Calculated properties

When P substituting for Ge (PGe) in triclinic GeBiTe₃ (P1̄) (on 1 of 6 sublattice sites) is calculated with MACE-MPA-0 (machine-learned potential), the energy of substitution is 0.79 eV.
When hexagonal MgPt₂Ga (P6₃/mmc) is calculated with PET-OMat-S (machine-learned potential), the formation energy per atom is -0.70 eV atom⁻¹.
When La4Al3GaO12 (P-1) is calculated with HISS, the electron effective mass is 0.58 mₑ.
When Pd substituting for Ni in Ir3Ni (P4/mmm) (1 in 8) is calculated with PET-OMat-S (machine-learned potential), the energy of substitution is 0.44 eV.
We ran r²SCAN on neutral antisite Mg on the Sb sublattice (MgSb) (4-fold site) in tetragonal Sr₂MgIr₄Sb₃ (P4̄m2) (supercell size: 30 atoms, reference: pure elements) and found that its E_form is 1.11 eV.
We ran MACE-MPA-0 (machine-learned potential) on a tetragonal Hf₂MoSi₂(100) slab (P4/mbm) (13.2 Å slab) and found that its surface energy γ is 2.55 J/m².
When tetragonal Co₃Pt₂Al (P4/mmm) is calculated with rev-vdW-DF2, the net spin moment is 0.71 μ_B/atom.
When rhombohedral Mn₂FePd₃Ni₃ (R32) is calculated with HSE (remark: not the ground state), the calculated band gap Eg is 0.00 eV.
We ran GGA-PBEsol on orthorhombic Sr₂CdBiSb (Cmc2₁) and found that its mixing enthalpy with respect to Cmc21 Sr₂CdSb₂ and Cmc21 Sr₂CdBi₂ is 0.052 meV/atom.
When a monoclinic RuRh₂Pt₆(010) slab (C2/m) (7.7 Å slab) is calculated with HSE03, the N(E) within ~0.2 eV of EF is 1.100 states/eV per atom.
When a tetragonal TaPtNiCu(100) slab (I4̄m2) (7.5 Å slab) is calculated with r²SCAN, the surface energy γ is 2.49 J/m².
When Co substituting for Pt (CoPt) (site 2 of 5) in tetragonal NbPt₁₂Zn₃ (P4/mmm) (on 1 of 24 sublattice sites) is calculated with TASK, the N(E) within ~0.4 eV of EF is 0.601 states/eV per atom, the spin polarization around the Fermi energy is -3.42 %, the total spin magnetic moment of the cell is 3.414 μB and the largest local spin magnetic moment μ_spin is 2.363 μB.
When tetragonal CaNb₂Ru₃ (P4/mmm) is calculated with DFT-LDA, the N(E) within ~0.4 eV of EF is 0.676 states/eV per atom.
When a neutral vacancy on the B sublattice (VB) in tetragonal CaCuBN (P4/nmm) (supercell of 32 atoms) is calculated with HISS, the N(E) within ~0.4 eV of EF is 0.202 states/eV per atom.
We ran r²SCAN on orthorhombic ordered BaInAs₀.₅P₀.₅ (Pmn2₁) and found that its mean atomic volume is 31.3 Å3/atom.
We ran rev-vdW-DF2 on a slab model of the (100) surface of K₂CaBr₄ (slab thickness of about 12 Å, indexed in the ordered cell, Br atoms nearest the surface replaced with I) and found that its calculated band gap Eg is 3.74 eV.
We ran GGA-PBEsol on a neutral C vacancy in Ti3GaC (Cmmm) (30-atom cell) and found that its N(E) within ~0.4 eV of EF is 0.807 states/eV per atom.
When Au substituting for Pt in MnPt2Sn4 (R-3m) (1 in 8) is calculated with DFT-LDA, the N(E) within ~0.4 eV of EF is 0.482 states/eV per atom, the spin polarization around the Fermi energy is -21.91 %, the total spin magnetic moment of the cell is 13.93 μB and the largest local spin magnetic moment μ_spin is 3.418 μB.
When tetragonal TaNb₄CN₄ (I4mm) is calculated with r²SCAN, the unit-cell parameter a is 3.114 Å, the lattice parameter c is 22.40 Å, the crystallographic density Dx is 9.490 g/cm³, the nearest-neighbor distance averaged over all atoms is 2.176 Å and the min. internuclear distance is 2.098 Å.
When tetragonal Ca₄Ag₃Bi₈ (P4̄m2) is calculated with GGA-PBEsol, the unit-cell parameter a is 4.636 Å and the lattice parameter c is 19.04 Å.
We ran HSE on Sr substituting for Ca (SrCa) in tetragonal CaPdBN (P4/nmm) (on 1 of 16 sublattice sites) (remark: doubtful: it includes the strain energy of another functional's geometry) and found that its energy of substitution is 0.30 eV.
When Nb substituting for Hf (NbHf) in hexagonal La₃HfBi₅ (P6₃/mcm) (on 1 of 4 sublattice sites) is calculated with HSE, the energy of substitution is 0.98 eV.
When a cubic CsKSiH₆(110) slab (F4̄3m) (5.7 Å slab) is calculated with MS-B86bl, the ionization potential is 4.16 eV.
When an orthorhombic FeB₄(010) slab (Pnnm) (10.5 Å slab) is calculated with GGA-PBEsol, the nearest-neighbor distance averaged over all atoms is 1.740 Å, the height difference between the highest and lowest nuclei in the film is 9.943 Å and the min. internuclear distance is 1.632 Å.